First-principles data

We ran GFN1-xTB (tight binding) on a neutral Se vacancy (site 4 of 4) in NbW3Se8 (Pmm2) (24-atom cell) (remark: doubtful: the average over energy may be far from the value at the Fermi level itself, and can even change the other way) and found that its density of states within about 0.4 eV of the Fermi level is 0.200 states/eV per atom.
We ran LDA on a (111) film of Fe (about 8 Å thick) and found that its density of states within about 0.2 eV of the Fermi level is 0.890 states/eV per atom, its spin polarisation near the Fermi level is -30.36 % and its largest spin moment on one atom is 3.002 μB.
We ran r2SCAN+D4 on the (11-20) surface plane of Cd2PCl (R3m) (10.8 Å film) and found that its ionization energy is 5.11 eV.
When the (001) surface plane of α-cristobalite germanium dioxide (P41212) (5.4 Å film) is calculated with PBEsol+D3(BJ), the electron affinity is 6.02 eV.
When NaLiTaNbO6 (C2) is calculated with PBEsol, the formation energy is -2.65 eV/atom.
When the (110) surface plane of half-Heusler yttrium platinum antimonide (6.9 Å film) is calculated with PBEsol (remark: doubtful), the work function is 3.77 eV.
When the (100) surface plane of Zn3SeTe2 (Imm2) (8.4 Å film) is calculated with PBEsol, the ionization energy is 5.35 eV.
We ran rSCAN on strontium zirconate (SrZrO3) (Imma) (remark: doubtful: it includes the strain energy of another functional's geometry) and found that its formation energy is -3.65 eV/atom. Experiment gives SrZrO3 (Pnma) a formation enthalpy of -422.6 kcal/mol (298 K).
When GaAlAsP (Pm) is calculated with PBEsol, the static dielectric constant is 12.4.
When TiV3Co3PdSi4 (Pm) is calculated with PBEsol, the formation energy is -0.69 eV/atom.
When FeNiB2 (Pmn21) is calculated with PBEsol, the formation energy is -0.41 eV/atom.
When a nanosheet of ordered InTe0.5S0.5 is calculated with HSE06@PBE, the electron affinity is 3.32 eV.
We ran PET-MAD-S 1.6 (machine-learned potential) on the (100) surface plane of Hg2MgS2Se (I-4m2) (6.3 Å film) and found that its surface energy is 0.39 J/m2.
We ran PBE+D3(BJ) on a sheet of W3MoS6Se2 (Cm) (2 layers) (remark: doubtful) and found that its mean electron effective mass is 0.56 m_e.
We ran LDA on the (110) surface of BeZnO2 (I-42d) (6.0 Å film) (remark: doubtful: it includes the strain energy of another functional's geometry) and found that its surface energy is 1.75 J/m2.
When the (11-20) surface plane of ordered ZnS0.75Se0.25 (P3m1) (3.8 Å film) is calculated with r²SCAN, the mean distance to the nearest neighbour is 2.262 Å, the distance between the film's outermost nuclei is 2.512 Å and the shortest distance between two atoms is 2.243 Å.
We ran LDA on Co2NiSi6 (Immm) and found that its lattice constant a is 3.748 Å, its lattice constant b is 5.300 Å, its lattice constant c is 11.23 Å, its density is 5.137 g/cm³, its mean distance to the nearest neighbour is 2.286 Å and its shortest distance between two atoms is 2.280 Å.
We ran PBE on a Si_Ga center in a sheet of gallium selenide (GaSe) (1 in 18) (remark: doubtful) and found that its net spin moment of the cell is 0.427 μB and its largest spin moment on one atom is 0.020 μB.
When the (010) surface of TaNb2WO8 (Cmm2) (7.0 Å film) is calculated with r²SCAN (remark: doubtful: it includes the strain energy of another functional's geometry), the surface energy is 1.22 J/m2.
When a neutral H interstitial in TaNbO5 (Pm) (28-atom cell) is calculated with HSE06@PBE, the computed widest gap near the Fermi level is 3.389 eV, the computed gap between filled and empty levels is 3.389 eV, the net spin moment of the cell is 1 μB and the largest spin moment on one atom is 0.262 μB.
We ran PBEsol on the (110) surface plane of L10 MnGa (P4/mmm) (3.8 Å film) and found that its mean distance to the nearest neighbour is 2.611 Å, its distance between the film's outermost nuclei is 2.099 Å and its shortest distance between two atoms is 2.611 Å.
We ran PBEsol on gallium arsenide (GaAs) and found that its shear modulus (Hill average) is 39.49 GPa, its Young's modulus (Hill average) is 98.82 GPa, its elastic constant C11 is 104.8 GPa, its elastic constant C12 is 46.87 GPa, its elastic constant C44 is 48.63 GPa and its Poisson's ratio (Hill average) is 0.251. In the lab, GaAs (F-43m) shows a shear modulus of 46.6 GPa, a Young's modulus of 117 GPa, a C11 of 122.1 GPa (zincblende), a C12 of 53.8 GPa (cubic, single crystal), a C44 of 59.4 GPa (zinc blende) and a Poisson's ratio of 0.25.
We ran PBE on ScTaAlGaSi2 (C2) and found that its lattice constant a is 5.084 Å, its lattice constant b is 8.643 Å, its lattice constant c is 5.154 Å, its density is 6.301 g/cm³, its mean distance to the nearest neighbour is 2.673 Å and its mean distance from Ga to its 10 nearest neighbours is 2.829 Å.
We ran PBE on a La_Ca center in CaIn2 (P63/mmc) (1 in 12) and found that its substitution energy is -0.15 eV.